At the r²SCAN+rVV10 level, Cs2HfCl6 [Fm-3m] shows a net magnetic moment μ of 0.00 μB per atom.
According to r²SCAN+rVV10, LuInSe2 [R-3m] has a net magnetic moment μ of 0.00 μB per atom.